DFT results

compound  case  functional  remark  result
an isolated pair of neutral N and Zr atoms  lowest electronic state found, positive if the Zr end is positive  scalar-relativistic r2SCAN  -  electric dipole moment μ(r = 1 Å) -2.66 D; electric dipole moment μ(r = 1.1 Å) -1.70 D; electric dipole moment μ(r = 1.2 Å) -0.61 D; electric dipole moment μ(r = 1.3 Å) 0.54 D; electric dipole moment μ(r = 1.4 Å) 1.65 D; electric dipole moment μ(r = 1.5 Å) 2.64 D
SiH4 adsorbed on bare rutile TiO2(110)  coverage 0.87 per nm², intact  RPBE-D3//r2SCAN+rVV10  not checked against measurements; depends on the slab's thickness; at best metastable, as a reacted form is lower in r2SCAN+rVV10  E_slab+ads − E_slab − E_ads,free -0.44 eV
(0001) surface of GaN, three quarters of its topmost gallium atoms capped by OH and the remainder by H2O, after exchanging 5.7 OH per square nanometer for fluorine  removal of one surface atom as GaF3(g), 1.05 nm² cell  RPBE//r2SCAN+rVV10  not checked against measurements; an upper bound; the polar slab has an unscreened field; the starting surface has a lower form  removal energy of the most easily removed site found, with surface species providing any ligands 5.03 eV
electron-impact dissociative attachment of AlH(OSiH3) gas forming Al(OSiH3) and H⁻  -  PBE0-D3(BJ)//ωB97X-D3(BJ)  not checked against measurements  thermochemical threshold at 0 K 0.88 eV
N on O's site in amorphous In2O3  at an O site originally bonded to In at 2.06 Å, In at 2.08 Å, In at 2.19 Å, In at 2.24 Å, Fermi level at the conduction band minimum, against ½N2 and ½O2  HSE06 (relaxed in HSE06)  a learned potential made the glass; not checked against measurements, and a related check on crystals missed; one site in one model  formation energy of the defect in the +1 charge state 5.56 eV; formation energy of the defect in the 0 charge state 5.16 eV; formation energy of the defect in the -1 charge state 4.40 eV
4H-CSi  complex formed by a phosphorus dopant on a carbon site and a nitrogen dopant on a carbon site, 4H polytype, charge +1, spin 1/2, on the hexagonal site of C and the hexagonal site of C, about C1 symmetry, nucleus: Si with 4 C at 1.87 to 1.89 Å, 2.76 Å from the atom with the most spin  DD-PBE0 on HSE06 geometries  sensitive to the k-mesh; the isotropic part lacks core polarization  ²⁹Si a_iso -28.1 MHz; axial component b of the ²⁹Si hyperfine tensor (A∥ = a + 2b) -1.12 MHz
gas-phase reaction FeI → Fe + I  -  CCSD(T)//PBE0-D3(BJ)  a ground state's spin is unsure; a large T1 diagnostic  reaction enthalpy for bond cleavage at 298 K 172.8 kJ mol⁻¹
single Cu adatom at a B-type step on Cu(111) with 50% Si in the edge row, at every other site  -  DFT-PBEsol  the added element's arrangement is assumed  energy at the lower step edge relative to the terrace -0.662 eV
silanol-terminated SiO2 (α-cristobalite, (101) face) with 4.9 single ≡Si–OH sites per nm²  C atom (in C3H9O3Si; bonded to 3 H and O; one of 3 alike) of the adsorbed product of the step O-H* + SiPh(OMe)3 → O-Si(OMe)3* + C6H6, coverage 0.61 per nm²  r2SCAN ΔSCF on r2SCAN+rVV10 geometries  not checked against measurements; the product may have lower forms  core-level C 1s binding-energy shift (relative to C bonded to 3 H and O in gaseous SiPh(OMe)3) 0.24 eV; initial-state part of the C 1s shift (relative to C bonded to 3 H and O in gaseous SiPh(OMe)3) 0.72 eV; final-state (screening) part of the C 1s shift (relative to C bonded to 3 H and O in gaseous SiPh(OMe)3) -0.48 eV
dissociative ionization of gaseous CHCl into CH + Cl⁺ + 2 e⁻ by electron impact  -  PBE0-D3(BJ)//ωB97X-D3(BJ)  a ground state's spin is unsure  thermochemical threshold at 0 K 17.09 eV
cyclo[CH2CH2CH2CHCHCH] adsorbed on Mo/Si-terminated tetragonal MoSi2(110)  -  rev-vdW-DF2  this method missed its lab check  E_f (vs. CH4(g), H2(g)) 4.44 eV
S_Ir in IrAl(110) (Al/Ir-terminated, site depth 0.3 Å)  S relaxes off the site  BEEF-vdW on rescaled rev-vdW-DF2 geometries  the same calculation in rev-vdW-DF2 missed its lab check on pure metals; metastable, as the impurity lies lower away from the site  substitution energy of S for Ir (S referenced to gas-phase H2S minus H2, Ir to solid Ir) 0.21 eV; E_seg (vs. equivalent site 4.4 Å deep, negative when this site is preferred) -3.68 eV